## Ag4 Al1 Zn5 [P4/mmm, tetragonal]
MACE-MPA-0 (machine-learned potential) results
isotropic shear modulus μ (Hill approximation): 21.59 GPa
Young's modulus (Voigt–Reuss–Hill average): 59.18 GPa
elastic stiffness coefficient c$_{11}$: 114.3 GPa
elastic stiffness coefficient c$_{12}$: 46.08 GPa
elastic stiffness coefficient c$_{13}$: 68.16 GPa
elastic stiffness coefficient c$_{33}$: 92.47 GPa

## Al1 Ga1 Zn2 [C2/m, monoclinic]
PBEsol results
isotropic shear modulus μ (Hill approximation): 18.88 GPa
Young's modulus (Voigt–Reuss–Hill average): 52.44 GPa
polycrystalline Poisson's ratio ν (Hill average): 0.389
isotropic aggregate V$_{P}$: 4.116 km/s
shear sound speed (polycrystalline): 1.756 km/s
θ$_{D}$ from the mean sound velocity: 237.4 K

## Ca4 Ni1 Se5 [R$\bar{3}$m, rhombohedral]
MACE-MPA-0 (machine-learned potential) results
isotropic shear modulus μ (Hill approximation): 21.44 GPa
Young's modulus (Voigt–Reuss–Hill average): 56.36 GPa
elastic stiffness coefficient c$_{11}$: 73.78 GPa
elastic stiffness coefficient c$_{12}$: 45.46 GPa
elastic stiffness coefficient c$_{13}$: 33.04 GPa
elastic stiffness coefficient c$_{33}$: 84.56 GPa

## C1 Cl6 Se1 Sr6 [P4/mmm, tetragonal]
r²SCAN results
isotropic shear modulus μ (Hill approximation): 21.87 GPa
Young's modulus (Voigt–Reuss–Hill average): 54.56 GPa
elastic stiffness coefficient c$_{11}$: 88.19 GPa
elastic stiffness coefficient c$_{12}$: 10.62 GPa
elastic stiffness coefficient c$_{13}$: 11.73 GPa
elastic stiffness coefficient c$_{33}$: 79.87 GPa

## Ti5Sn [Cmmm]
PBEsol results
isotropic shear modulus μ (Hill approximation): 53.92 GPa
Young's modulus (Voigt–Reuss–Hill average): 140.6 GPa
polycrystalline Poisson's ratio ν (Hill average): 0.304
isotropic aggregate V$_{P}$: 5.767 km/s
shear sound speed (polycrystalline): 3.063 km/s
θ$_{D}$ from the mean sound velocity: 394.5 K

## Pt2 Rh1 Ru3 [P3m1, trigonal]
MACE-MPA-0 (machine-learned potential) results
isotropic shear modulus μ (Hill approximation): 65.39 GPa
Young's modulus (Voigt–Reuss–Hill average): 181.8 GPa
elastic stiffness coefficient c$_{11}$: 525.4 GPa
elastic stiffness coefficient c$_{12}$: 197.5 GPa
elastic stiffness coefficient c$_{13}$: 160.1 GPa
elastic stiffness coefficient c$_{33}$: 421.1 GPa

## PbO (lead(II) oxide) [Fm$\bar{3}$m, cubic]
MACE-MPA-0 (machine-learned potential) results
isotropic shear modulus μ (Hill approximation): 32.52 GPa
Young's modulus (Voigt–Reuss–Hill average): 87.44 GPa
elastic stiffness coefficient c$_{11}$: 151.2 GPa
elastic stiffness coefficient c$_{12}$: 64.73 GPa
elastic stiffness coefficient c$_{44}$: 26.85 GPa
polycrystalline Poisson's ratio ν (Hill average): 0.344

## Rb2CaSe2O8 [R-3m]
PBEsol results
isotropic shear modulus μ (Hill approximation): 20.04 GPa
Young's modulus (Voigt–Reuss–Hill average): 51.98 GPa
elastic stiffness coefficient c$_{11}$: 69.99 GPa
elastic stiffness coefficient c$_{12}$: 34.60 GPa
elastic stiffness coefficient c$_{13}$: 23.92 GPa

## Pd1 Sb2 Sc1 [P4/nmm, tetragonal]
SevenNet-l3i5 (machine-learned potential) results
isotropic shear modulus μ (Hill approximation): 14.29 GPa
Young's modulus (Voigt–Reuss–Hill average): 40.04 GPa
elastic stiffness coefficient c$_{11}$: 90.76 GPa
elastic stiffness coefficient c$_{12}$: 53.53 GPa
elastic stiffness coefficient c$_{13}$: 56.34 GPa
elastic stiffness coefficient c$_{33}$: 95.56 GPa

## Cs2CuBrCl6 [I4/mmm]
PBEsol results
isotropic shear modulus μ (Hill approximation): 7.23 GPa
Young's modulus (Voigt–Reuss–Hill average): 18.86 GPa
elastic stiffness coefficient c$_{11}$: 27.96 GPa
elastic stiffness coefficient c$_{12}$: 20.75 GPa
elastic stiffness coefficient c$_{13}$: 3.34 GPa

## Mg2 Y3 [P4/mmm, tetragonal]
MEAM (force field) results
isotropic shear modulus μ (Hill approximation): 21.26 GPa
Young's modulus (Voigt–Reuss–Hill average): 55.04 GPa
elastic stiffness coefficient c$_{11}$: 66.24 GPa
elastic stiffness coefficient c$_{12}$: 33.11 GPa
elastic stiffness coefficient c$_{13}$: 37.00 GPa
elastic stiffness coefficient c$_{33}$: 55.79 GPa

## L12 CoNi$_{3}$
EAM (force field) results
remark: doubtful: the cell is unstable against strain in DFT
isotropic shear modulus μ (Hill approximation): 79.71 GPa
Young's modulus (Voigt–Reuss–Hill average): 208.4 GPa
elastic stiffness coefficient c$_{11}$: 238.6 GPa
elastic stiffness coefficient c$_{12}$: 151.0 GPa
elastic stiffness coefficient c$_{44}$: 119.0 GPa
polycrystalline Poisson's ratio ν (Hill average): 0.307